Calculated properties

Crystal; Space group; Case; Theory; Remark; Result
ScF3(100) at its fivefold site; -; top Sc atom (originally bonded to 5 F) carrying 2 CF3COO (the surface has 2 F fewer), 1.62 nm² cell; r2SCAN+rVV10; "a state may be metastable; includes a rearrangement of the surface"; "Bader atomic charge of Sc 2.27 e; overall QTAIM (Bader) charge of the ligands -1.48 e; outward relaxation of the Sc atom 0.07 Å; minimum bond length of the Sc atom to the surface 2.00 Å; CN of Sc to the surface (remaining bonds, excluding ligands) 4"
monoclinic diarsenic triselenide; P21/c, No. 14; substitutional Sc on the As site (Sc_As), 4e position, CN = 3 (Se), average neighbour distance 2.42 Å; r2SCAN+rVV10; -; "Bader charge of the Sc atom in charge state +2 1.77 e; Bader charge of the Sc atom in charge state 0 1.76 e; Bader charge of the Sc atom in charge state -1 1.77 e"